Calculated properties

Compound, Symmetry, Case, Theory, Remark, Surface energy σ [J m-2]
hexagonal Ag3Te(10-10) surface, "P6_3/mmc, hexagonal", 10.7 Å thin film, HSE06 hybrid DFT, doubtful: it includes the strain energy of another functional's geometry, 0.18
tetragonal UPS(100) surface, "P4/nmm, tetragonal", 9.3 Å thin film, r2SCAN meta-GGA, doubtful: it includes the strain energy of another functional's geometry, 1.15
Pb4SSe3, C2/m, "(010) surface, 10.7 Å film", r2SCAN meta-GGA, -, 0.45
orthorhombic KLiBr2(010) surface, "Cmcm, orthorhombic", 14.5 Å thin film, HSE06 hybrid DFT, -, 0.21
orthorhombic nickel monosilicide (NiSi), "Pmmn, orthorhombic", "(110) slab, 8.8 Å thin film", DFT (PBEsol), -, 1.16
tetragonal Hf3TaRh2(110) surface, "P4/mmm, tetragonal", 9.2 Å thin film, optB88-vdW, doubtful: it includes the strain energy of another functional's geometry, 2.09
monoclinic Pt2Ni8Ga(110) surface, "C2/m, monoclinic", 3.5 Å thin film, MACE-MPA-0 (machine-learned potential), -, 2.10
hexagonal MgZnIn(11-20) surface, "P-6m2, hexagonal", 11.6 Å thin film, PET-OMat-S (machine-learned potential), -, 0.51
Mg4Ag3Sn, R-3m, "(11-20) surface, 7.1 Å film", DFT-LDA, doubtful: it includes the strain energy of another functional's geometry, 0.94
orthorhombic ScIrGa2(110) surface, "Cmcm, orthorhombic", 3.8 Å thin film, PET-MAD-S 1.6 (machine-learned potential), -, 1.81
rhombohedral Ti2InS(11-20) surface, "R3m, rhombohedral", 6.7 Å thin film, r2SCAN meta-GGA, doubtful: it includes the strain energy of another functional's geometry, 1.20
hexagonal Sc2InN(10-10) surface, "P6_3/mmc, hexagonal", 11.2 Å thin film, DFT-LDA, doubtful: it includes the strain energy of another functional's geometry, 2.00